DFT results

Within LDA (VWN), MgGdAg in No. 189 (remark: not the ground state) is found to have a density of states within about 0.2 eV of the Fermi level of 1.172 states/eV per atom, a spin polarisation near the Fermi level of -17.13 % and a largest spin moment on one atom of 6.973 μB.
Within HSE06, a (0001)-oriented film of cobalt metal (Co) (~15 Å thick, outermost Co replaced by Ni) is found to have a density of states within about 0.2 eV of the Fermi level of 0.215 states/eV per atom, a spin polarisation near the Fermi level of -10.17 % and a largest spin moment on one atom of 2.122 μB.
Within revPBE0, the Br_Cl defect in K₂OsO₂Cl₄ in No. 139 (1 in every 16 substituted) is found to have a computed widest gap near the Fermi level of 4.177 eV and a computed gap between filled and empty levels of 4.177 eV.
Within PBEsol, TiCoAl in No. 189 is found to have a volume of 13.3 Å³ per atom.
Within PBEsol, Mg2NiSO3 in Amm2 is found to have a volume of 11.0 Å³ per atom.
ordered ScZrFeSi₀.₅Ge₁.₅ in No. 8 was studied in HSE12s, where its density of states within about 0.4 eV of the Fermi level equals 0.454 states/eV per atom and its energy of mixing from ScZrFeGe2 and ScZrFeSi2 in the C2/m structure equals -18.93 meV/atom.
NbPt2Pd6 in C2/m was studied in PBEsol, where its elastic Debye temperature equals 336.0 K.
The S_Te (q = 0) defect (next to 3 Bi) in Ge₂Bi₂STe₄ in No. 160 (36-atom simulation cell, with respect to the elemental phases) was studied in LDA (remark: doubtful: it includes the strain energy of another functional's geometry), where its formation energy equals -0.16 eV.
Ca₂MgSe₃ in No. 71 was studied in vdW-DF3-opt1 (remark: doubtful: it includes the strain energy of another functional's geometry), where its formation energy equals -1.83 eV per atom.
The (101̄0) facet of Mn₆Ge₂P in No. 189 (21.9 Å thick layer) was studied in PBEsol, where its density of states within about 0.2 eV of the Fermi level equals 0.876 states/eV per atom, its spin polarisation near the Fermi level equals 34.98 % and its largest spin moment on one atom equals 2.838 μB.
Within r²SCAN+D3(BJ), the V_C (q = 0) defect in AgNCO in No. 11 (calculated in a cell of 32 atoms) is found to have a net spin moment of the cell of 2 μB and a largest spin moment on one atom of 0.488 μB.
The Ca_Rb defect (10-fold site) in Rb₅CoTeO₂ in No. 123 (1 in every 20 substituted) was studied in PBEsol (remark: doubtful: the moment doesn't fit the electron count, so bands are partly filled on this k-mesh), where its net spin moment of the cell equals 8.238 μB and its largest spin moment on one atom equals 1.638 μB.
Ti₂Pt₂AlSb in No. 122 was studied in HSE06, where its volume equals 18.6 Å³ per atom.
Within SCAN, In substituting for Si in Cr3Si in Pm-3n (1 in 8) (remark: doubtful: it includes the strain energy of another functional's geometry) is found to have a substitution energy of 3.28 eV.
The (112̄0) facet of YFeGe₂ in No. 166 (8.0 Å thick layer) was studied in PBEsol (remark: not the ground state; doubtful), where its density of states within about 0.2 eV of the Fermi level equals 0.907 states/eV per atom, its spin polarisation near the Fermi level equals 1.90 % and its largest spin moment on one atom equals 2.233 μB.
LaPtGa₃ in No. 42 was studied in r2SCAN, where its lattice constant c equals 10.51 Å, its density equals 8.989 g/cm³, its mean distance to the nearest neighbour equals 2.635 Å and its mean distance from Ga to its 4 nearest neighbours equals 2.608 Å.
Within r2SCAN, the Nb_Pd defect in CsCl-type PdAl (1 in every 16 substituted) is found to have a density of states within about 0.4 eV of the Fermi level of 0.341 states/eV per atom.
Within PBEsol, the (010) surface of Sc2Co2Si in C2/c (10.0 Å film) is found to have a density of states within about 0.2 eV of the Fermi level of 0.824 states/eV per atom.
Within r2SCAN, the Cu_Ru defect (site 2 of 3) in Ru₅Rh₂Al₇ in No. 10 (1 in every 10 substituted) is found to have a density of states within about 0.4 eV of the Fermi level of 0.476 states/eV per atom.
Fe6Co3Ni3Pt2 in Amm2 was studied in SevenNet-0 (machine-learned potential) (remark: doubtful: it relaxed to a cell whose proportions differ from the given one's by over 8%), where its volume equals 12.0 Å³ per atom.
The (110) facet of HfTi₂Sb in No. 63 (7.6 Å thick layer) was studied in SevenNet-0 (machine-learned potential), where its surface energy equals 1.66 J/m².
Within PBEsol, alpha-Zn₃BPO₇ is found to have a computed band gap of 3.24 eV.
Within r2SCAN, the V_Ag (q = 0) defect (site 2 of 2) in silver mercuric iodide (Ag₂HgI₄) in No. 82 (calculated in a cell of 35 atoms) is found to have a mean outward shift of the defect site's first shell of neighbours of -0.136 Å and a largest shift of a host atom of 0.166 Å.
Within PBEsol, the V_Sr (q = 0) defect in SrRu₂GeAs in No. 107 (25-atom simulation cell, with respect to the elemental phases) is found to have a formation energy of 3.82 eV.